Calculations on Ga4Te2SeS [Cm] with LDA yield an electron effective mass of 0.30 mₑ. Calculations on Ni3Sn2Bi2 [C2/m] ((010)-plane biaxial strain: -1%) with PBEsol yield a mean atomic volume of 18.7 Å³ per atom.